First-principles data

r²SCAN predicts that TiAlCo4 (F-43m, cubic) (remark: doubtful) has a lowest optical phonon at the zone centre (negative if imaginary) of 120.5 cm⁻¹.